First-principles data

Li2CaHfF8 [I-4] was studied in r2SCAN shifted to the HSE06 gap, where its photon energy at which the direct absorption coefficient reaches 1 μm⁻¹ equals 9.53 eV, its calculated excess of the optical onset over the energy gap equals 0.06 eV, its photon energy at which the direct absorption coefficient reaches 10 μm⁻¹ equals 9.91 eV, its α_dir(589 nm) equals 0.00 per μm and its theoretical maximum power conversion efficiency of a 0.5 μm thick solar cell from direct absorption equals 0.0 %. double perovskite OsNiCa₂O₆ was studied in r2SCAN+U, where its number of electrons in occupied 3d states per Ni atom equals 8.2, its band center ε_3d − E_F of occupied Ni states equals -3.65 eV, its number of electrons in occupied 5d states per Os atom equals 5.1, its band center ε_5d − E_F of occupied Os states equals -5.41 eV, its number of electrons in occupied 2p states per O atom equals 5.1 and its band center ε_2p − E_F of occupied O states equals -3.75 eV. Within DFT-r2SCAN, CuRu₂La₂ [C2/c, No. 15] is found to have a La-site V_zz of 12.6 ×10²¹ V/m², an asymmetry parameter η of the La EFG tensor of 0.63, a magnitude of C_Q(La) of 62.8 MHz, a highest nuclear quadrupole resonance frequency of lanthanum of 12.9 MHz, a Ru-site V_zz of 6.28 ×10²¹ V/m² and an asymmetry parameter η of the Ru EFG tensor of 0.46. Within r2SCAN+rVV10 shifted to the HSE06 gap, C₁₀H₁₄N₂O₄Se [P2₁, No. 4] is found to have a refractive index extrapolated to infinite wavelength of 1.75, an electronic dielectric constant of 3.05, a 589 nm refractive index of 1.78, a long-wavelength Δn of 0.102, a refractive-index anisotropy at 589 nm of 0.124 and an Abbe number of 27.